Calculated properties

HfTa₅W₆ (No. 12) / PBEsol / density of states within about 0.4 eV of the Fermi level: 0.868 states/eV per atom
TiCoNi₂Al₄ (No. 123) / r2SCAN+SOC / density of states within about 0.4 eV of the Fermi level: 0.534 states/eV per atom
MnCoGa₂ (No. 123), neutral vacancy on the gallium sublattice, supercell of 32 atoms / PBEsol / density of states within about 0.4 eV of the Fermi level: 0.636 states/eV per atom / spin polarisation near the Fermi level: -18.86 % / largest spin moment on one atom: 2.541 μB
Cu₂SnTe₃ (No. 8) / vdW-DF-cx / density of states within about 0.4 eV of the Fermi level: 0.231 states/eV per atom